Compound	Space group	Case	Method	Remark	Result
hexagonal InGaO₃	-	-	the study of doping limits (r2SCAN, against HSE06's band edges)	-	n-type doping limit (E_CBM − E_F) -1.60 eV; E_F − E_V at the p-type doping limit 1.22 eV; lower of the two doping limits, each measured into the gap from its band edge -1.60 eV
Nb₃Te₄	P6₃/m	-	LDA	-	net magnetic moment μ 0.00 μB/atom
Nb4O5	P42/nmc	interstitial Se	r2SCAN	-	volume change on inserting one Se atom 22.4 Å3; total magnetic moment of the cell with one extra Se atom relative to the pristine cell 0.39 μ_B
Cu₂CdSnTe₃S(010)	Cm	-	r2SCAN	on (010), next to Cu	DFT-r2SCAN reaction barrier for CH₄ dissociation from the adsorbed molecular precursor 1.84 eV; ΔE‡_diss from CH₄(g) (r²SCAN) 1.705 eV; TS energy for CH₄ bond scission calculated with the r2SCAN meta-GGA 1.70 eV
CaAu₂Si(201)	Pnma	-	r2SCAN	-	WF 3.77 eV
Sr₂NiSi	R3m	-	r2SCAN	-	compression modulus 25 GPa
ordered LaI₁.₅Cl₁.₅	P-6	-	r2SCAN with spin-orbit coupling	-	VBM spin splitting (r2SCAN) 0.000 meV; linear-in-k spin-splitting parameter of the valence band edge from r²SCAN 0.03 eV Å; Rashba-like share of the spin pattern at the top of the valence band (r2SCAN meta-GGA) 0.00 %; r2SCAN spin splitting at the conduction band minimum 0.000 meV; CBM k-linear spin-splitting strength (r2SCAN+SOC) 0.00 eV Å
Ti(CO3)2	Pa-3	interstitial H	r2SCAN+rVV10, against HSE06's band edges	-	donor ionization energy ΔE_D from the conduction band edge 0.73 eV; trap depth of the deepest defect level, relative to the nearest band edge 0.73 eV; H⁺ interstitial formation energy at the valence band edge -2.37 eV
LaCoB5O10	P21/c	-	r2SCAN+U (on a learned potential's structures, which DFT didn't relax again where its forces were small, with any size correction from that potential's own relaxations)	-	diffusion barrier of interstitial copper along the most favourable path 1.363 eV
Cr₃Ir	Pm-3n	-	r2SCAN	-	crystal density 11.03 g/cm³; E_hull (compound itself excluded from the hull) 89 meV per atom; cohesive energy (E_coh) 4.43 eV/atom; electronic density of states at the Fermi level N(E_F) 0.94 per eV per atom
LaPt5	P6/mmm	(21-30) surface	r2SCAN	-	WF 4.09 eV
Zn₃ScGaO₆	R3m	-	HSE06	-	calculated E_g 3.39 eV